Calculated properties

formula	symmetry	case	theory	result
WVS4	P-3m1	Se substituting for S (site 1 of 4), 1 in 24	r2SCAN+D3(BJ)	near-Fermi-level density of states (DOS, window half-width ≈ 0.4 eV) 0.152 states/eV per atom; spin polarization near the Fermi level -52.12 %; net spin magnetic moment per cell 5.811 μB; largest single-site spin moment (m_max) 0.956 μB
AlSi6CGe6	P1, #1	close pair	r2SCAN meta-GGA	calculated max. energy gap near EF 0.321 eV; calculated ε(lowest unoccupied) − ε(highest occupied) 0.000 eV
Ca2NbNi3As4	P-4m2, #115	neutral vacant nickel site (Va_Ni) (4-fold site), 30-atom cell	HISS	near-Fermi-level density of states (DOS, window half-width ≈ 0.4 eV) 0.345 states/eV per atom
In4AlPSb4	Imm2	(100) surface, 4.4 Å film	GGA-PBEsol	γ_surf 0.40 J m-2